Computed values

At the RPBE on r²SCAN geometries level, a recoiling Si atom in Si [Fd-3m] (bonded to 4 Si, 144-atom cell at 0 K, kicked about 3° off [210], 38° from pointing at a bonded neighbour, on a line that passes 1.4 Å from the Si atom 3.6 Å ahead, one trajectory after a recoil of 17.2 eV) (remark: not checked against measurements) shows a potential energy over the perfect crystal's (at the trajectory's highest frame) of 13.29 eV. At the HSE06 on r²SCAN geometries level, a recoiling Si atom in SiGe [F-43m] (bonded to 4 Ge, 144-atom cell at 0 K, kicked about 3° off [100], 53° from pointing at a bonded neighbour, on a line that passes 1.8 Å from the Ge atom 4.2 Å ahead, one trajectory after a recoil of 18.8 eV) (remark: not checked against measurements) shows a potential energy over the perfect crystal's (at the trajectory's highest frame) of 16.22 eV. According to RPBE on r²SCAN geometries, a recoiling Mg atom in MgO [Fm-3m] (bonded to 6 O, 184-atom cell at 0 K, kicked along [-0.1 0.11 -1], 8° from pointing at a bonded neighbour, on a line that passes 0.3 Å from the O atom 2.1 Å ahead, one trajectory after a recoil of 97.2 eV) (remark: not checked against measurements) has a potential energy over the perfect crystal's (at the trajectory's highest frame) of 67.38 eV. According to HSE06 on r²SCAN geometries, a recoiling S atom in WS2 (2H polytype, bonded to 3 W, 150-atom cell at 0 K, at r2SCAN+rVV10's lattice, kicked about 3° off the line of one of its bonds, towards that neighbour, 3° from pointing at a bonded neighbour, 47° from the c axis, on a line that passes 0.1 Å from the W atom 2.4 Å ahead, one trajectory after a recoil of 17.2 eV) (remark: not checked against measurements) has a potential energy over the perfect crystal's (at the trajectory's highest frame) of 15.00 eV. At the r²SCAN molecular dynamics level, a recoiling Al atom in Al2O3 (α-Al2O3 structure type, 6 coordinating O atoms, supercell of 190 atoms at 0 K, launched along [1 -0.12 -0.88 -0.05] with 81 eV of kinetic energy, 38° from the vector to a coordinating atom, Al atom 2.7 Å ahead lying 0.8 Å off the recoil line, individual trajectory) shows a potential energy over the perfect crystal's (at 3.28 fs) of 8.79 eV, a potential energy over the perfect crystal's (at 4.72 fs) of 16.48 eV, a potential energy over the perfect crystal's (at 7.32 fs) of 25.35 eV, a potential energy over the perfect crystal's (at 10.95 fs) of 36.43 eV, a potential energy over the perfect crystal's (at 16.36 fs) of 24.56 eV and a potential energy over the perfect crystal's (at 24.12 fs) of 40.85 eV.